formula  space group  case  method  remark  ⁸⁷Sr quadrupole coupling e²Qq/h [MHz]  spin-up minus spin-down electron count in the atom's Voronoi cell [electrons]
polar orthorhombic HfO2  Pca21  strontium–hydrogen complex (Sr_Hf–H_i), charge 0, spin 1/2, about C1 symmetry, nucleus: Sr with 7 O at 2.32 to 2.49 Å and 1 H at 2.41 Å, part of the defect, 2.32 Å from the atom with the most spin  PBEsol on HSE06 geometries  this charge is never the stable one; the electron may be partly the host's own  -67.6  0.023
tetragonal TiSrO3  I4/mcm  osmium at the titanium position (Os_Ti), charge +3, spin 1/2, about C1 symmetry, nucleus: Sr with 12 O at 2.67 to 2.89 Å, 3.45 Å from the atom with the most spin, mean of 2 alike  r²SCAN on HSE06 geometries  some of the distortion may be the host's own  17.5  0.001